Simulation summary

In4 Ir2 Y3 (P-6, No. 174), neutral point defect H_i, 27-atom cell
functional: r2SCAN meta-GGA
electronic density of states near the Fermi level (within about 0.4 eV): 0.514 states/eV per atom

As1 Mg2 Ni3 (R-3m, No. 166)
functional: r2SCAN-L
electronic density of states near the Fermi level (within about 0.4 eV): 0.498 states/eV per atom

InGa2AlO6 (R-3)
functional: HSE03
theoretical direct band gap: 4.436 eV
hole effective mass mh* harmonically averaged over directions: 1.732 mₑ

Al5 Rh1 Y1 (P4/mmm, No. 123), neutral point defect Al_Y, 56-atom cell, from the pure elements
functional: PET-OMat-S (machine-learned potential)
formation enthalpy: 2.98 eV

(10-10)-oriented Co1 Cu4 Pt1 surface (P-3m1, No. 164), 4.5 Å film
functional: HSE06 hybrid DFT
electronic density of states near the Fermi level (within about 0.2 eV): 0.280 states/eV per atom
spin polarisation in the vicinity of the Fermi level: 4.97 %
maximum site-projected spin moment: 2.126 μ_B

(11-20)-oriented Al2 Cu1 Ni1 surface (R3m, No. 160), 4.1 Å film
functional: HSE06 hybrid DFT
remark: doubtful: it includes the strain energy of another functional's geometry
surface energy per unit area: 1.36 J/m²

Sr2Au7Zn (P-4m2), neutral Sr vacancy, 30-atom cell
functional: r2SCAN meta-GGA
average nearest-neighbor outward relaxation at the defect site: -0.030 Å
maximum host-atom displacement: 0.082 Å

Ge1 O4 Ti1 (Pmmm, No. 47), point defect Cl_O (next to 1 Ge and 2 Ti), 1 in 24
functional: PBEsol+DMFT
largest persistent d-electron local moment in the paramagnet: 0.600 μ_B
instantaneous d-shell moment (maximum over sites): 1.298 μ_B